Calculated properties

- orthorhombic Ta3NaN5 (Cmcm), (023) surface plane: DFT (r2SCAN) surface energy γ 1.2 J m⁻²
- trigonal ZnFe2 (P-3m1), (21-30) surface plane: DFT (r2SCAN) surface energy γ 2.0 J m⁻²
- K5Bi2Sb2 (C2/m), (100) surface: DFT (r2SCAN) surface energy γ 0.2 J m⁻²
- monoclinic Ta4TiSr3O15 (Pc), (010) surface plane: DFT (r2SCAN) surface energy γ 1.1 J m⁻²